Calculated properties

Within r2SCAN+D3(BJ), RbNa₂SbO₄ in I4̄2m, No. 121 ((001) in-plane biaxial strain of +1%) (remark: without LO-TO splitting) is found to have an ω_max(Γ) of 718 1/cm.
Within DFT-LDA, CoAuP in P4/nmm, No. 129 (remark: without LO-TO splitting) is found to have an ω_max(Γ) of 402 1/cm.